Simulation summary

r2SCAN meta-GGA run on interstitial N at the (112)[1-10] symmetric tilt grain boundary in C11b MoSi2, solute coverage of 1.22 nm⁻² (remark: not checked against measurements) finished: segregation energy at the most favorable site relative to the corresponding bulk MoSi2 site, negative if segregating = -1.57 eV